Computed values

With r2SCAN+rVV10, we obtain for EtCOOH adsorbed on amorphous SiO2 with 4.1 OH per nm² (coverage 0.69 per nm², intact) (remark: one small patch, and a learned potential made the glass; the surface is metastable, as it has a lower form) a shortest donor-H-to-acceptor distance in O-H···O hydrogen bonds from the surface of 1.72 Å, a largest change in C-O bond length on adsorption of -0.024 Å and a largest change in O-H bond length on adsorption of 0.012 Å.
With r2SCAN+rVV10, we obtain for ZrCp2Cl2 adsorbed on hydroxylated α-Al2O3(0001), with 15.3 bridging OH per nm² (associative (non-dissociative) adsorption at 0.73 nm⁻²) a shortest O-H···Cl hydrogen bond length, from surface H to acceptor Cl of 2.33 Å, a largest change in Zr-Cl bond length on adsorption of 0.039 Å, a largest change in Zr-C bond length on adsorption of -0.033 Å and a largest change in carbon-carbon bond length on adsorption of 0.014 Å.
With r2SCAN+rVV10, we obtain for SiMe3(NHSiMe3) adsorbed on β-Si3N4(0001) with 6.0 NH2 and 6.0 NH per nm² (associative (non-dissociative) adsorption at 0.67 nm⁻²) a r_min(H···N), hydrogen bond N–H···N with adsorbate as H donor of 2.31 Å and a largest change in N-H bond length on adsorption of 0.012 Å.
With r2SCAN+rVV10, we obtain for N2H4 on Si(100)-(2×1) where every dimer carries one OH on one atom and one H on the other, the OH always on the same side of the row (associative (non-dissociative) adsorption at 0.85 nm⁻²) a shortest O-H···N hydrogen bond length, from surface H to acceptor N of 1.75 Å, a largest change in N-H bond length on adsorption of 0.004 Å and a largest change in nitrogen-nitrogen bond length on adsorption of 0.000 Å.
With r2SCAN+rVV10, we obtain for BuOH adsorbed on TiN(111), with a full layer of O in the places of the next N, and H on one O in three (coverage 1.08 per nm², intact) (remark: an idealized termination) a shortest donor-H-to-acceptor distance in O-H···O hydrogen bonds from the surface of 1.66 Å, a largest change in C-O bond length on adsorption of 0.014 Å and a largest change in O-H bond length on adsorption of 0.012 Å.